| Compound | Symmetry | Method | Result |
|---|---|---|---|
| barium rhodium oxide (Ba4Rh3O10) | P2_1/c, #14 | r2SCAN | ΔE_f -2.0 eV per atom |
| Mg2Zr2NiPtZn2 | P-4m2, #115 | r2SCAN | zirconium 4d density of states at the Fermi energy per eV per zirconium atom 1.09; nickel 3d density of states at the Fermi energy per eV per nickel atom 0.42; platinum 5d density of states at the Fermi energy per eV per platinum atom 0.23; zinc 3d density of states at the Fermi energy per eV per zinc atom 0.019 |
| In6PoO12 | R-3 | r2SCAN | shortest Po–O bond length 2.04 Å; shortest In–O bond length 2.10 Å |
| thallium rhenium chloride (Tl2ReCl6) | Fm-3m, #225 | r²SCAN+rVV10 | ΔE_f -1.2 eV per atom |
| C14 SmOs2 | - | r2SCAN | first-neighbor distance r(Os–Os) 2.60 Å; shortest Sm–Os bond length 3.11 Å |
| RuSi4P4 | P1, #1 | r²SCAN shifted to the HSE06 gap | static index of refraction (electronic only) 3.53; high-frequency dielectric constant 12.5; refractive index at 589 nm 3.99; long-wavelength Δn 0.090; birefringence value (Δn) at λ = 589 nm 0.135; E_onset (direct absorption, α = 1/μm) 2.54 eV |
| BaPtSi3 | I4mm | r2SCAN | cell volume per atom 20 Å^3/atom |
| Mn12Fe17 intermetallic | I-43m, #217 | r2SCAN | mean Bader charge on manganese atoms 0.04 e; mean Bader charge on iron atoms -0.03 e |
| thallium mercury technetium chloride (Tl2HgTcCl8) | P-1, #2 | r²SCAN+rVV10 shifted to the HSE06 gap | E_onset (direct absorption, α = 1/μm) 2.85 eV; calculated absorption onset relative to the band gap 0.07 eV; E_onset (direct absorption, α = 10/μm) 2.96 eV; α at 589 nm (direct transitions only) 0.00 per μm; ideal solar cell efficiency for a 0.5 μm thick absorber with direct absorption only 6.3 % |
| Rb3SiF7 | P4/mbm | r2SCAN | average Bader volume per Rb atom 24.9 Å^3; average Bader volume per Si atom 2.3 Å^3; average Bader volume per F atom 14.8 Å^3 |
| Rb8O3I2 | C2/m | r²SCAN+rVV10 | calculated energy band gap 1.0 eV |
| scandium tin phosphide (Sc5Sn3P) | P6_3/mcm, #193 | r2SCAN | occupation n_3d per Sc atom 1.9; Sc 3d-band center vs. E_F (occupied states) -1.85 eV; occupation n_5s per Sn atom 1.4; Sn 5s-band center vs. E_F (occupied states) -7.58 eV; occupation n_5p per Sn atom 3.3; Sn 5p-band center vs. E_F (occupied states) -2.28 eV |